With DFT (r2SCAN), we obtain for Mo2WC3 [#187] (at 3 GPa) (remark: without LO-TO splitting) a top optical phonon of 725 cm-1. With PET-OMAD-S (machine-learned potential), we obtain for Hf3CN2 [#12] an energy of formation of -1.70 eV/atom.